First-principles data

Formula & Symmetry & System & Method & Result \\
\hline
SrZn2N2 & P-3m1 & - & DFT (PBE) & lattice constant a 3.572 Å; lattice parameter c 6.279 Å; density 5.897 g/cc; average nearest-neighbor distance 2.257 Å \\
RbNiSO4 & P2_1 & - & PBE+U & lattice constant a 4.937 Å; cell length b 10.11 Å; lattice parameter c 5.239 Å; β (conventional cell) 115.0 deg \\
Hf5ZrN6 & P-6m2 & at 16 gigapascals & DFT (r2SCAN) & lattice constant a 3.089 Å; lattice parameter c 16.01 Å; density 13.40 g/cc; average nearest-neighbor distance 2.223 Å; shortest center-to-vertex distance in the Hf coordination polyhedron 2.215 Å; longest Hf bond length in the first coordination shell 2.227 Å \\
Ru2CoNi2Si10 & R3m & at 4 gigapascals & DFT (r2SCAN) & lattice constant a 3.788 Å; lattice parameter c 48.15 Å; density 5.489 g/cc; average nearest-neighbor distance 2.307 Å; shortest center-to-vertex distance in the Co coordination polyhedron 2.241 Å; longest Co bond length in the first coordination shell 2.327 Å \\